Simulation summary

When a Zn atom (bonded to 5 O; 3.58 Å from the defect) at interstitial H (charge +1; as a hydroxyl; nearest metals Zn at 2.5 Å, In at 2.6 Å, Ga at 3.0 Å, In at 3.0 Å and In at 3.2 Å) in amorphous InGaZnO4 is calculated with DFT-r2SCAN (remark: such values missed their lab check; a learned potential made the glass; includes a lasting rearrangement of the glass), the C_Q (e²qQ/h) of ⁶⁷Zn is 21.8 MHz and the electric-field-gradient (EFG) asymmetry η is 0.59.